According to hybrid DFT (HSE06), the (010) surface of LaZn5Ga2 (Immm) (14.1 Å film) has a calculated band gap of 0.00 eV.

At the HISS level, the (001) surface plane of MgZrN2 (#62) (11.1 Å slab) shows a calculated band gap of 2.95 eV.